Calculated properties

When W substituting for Mo in Nb2Mo2AlC3 (space group P63/mmc) (6.25% W) is calculated with HSE06, the DOS within ~0.4 eV of E_F is 0.354 states/eV per atom. When the neutral Zr vacancy (site 2 of 3) in HfZr3VN5 (space group #107) (50-atom cell, chemical potentials of the pure elements) is calculated with r²SCAN+rVV10 (remark: not the ground state; doubtful: it includes the strain energy of another functional's geometry), the E_form is 3.90 eV.